Calculated properties

compound, symmetry, case, method, result
CsKRb2I2Br2, #119, -, PET-OMat-S+D3(BJ) (machine-learned potential), volume 46.5 Å³ per atom
KHg2, -, "(110) film, thickness t ≈ 9 Å", LDA, work function 3.16 eV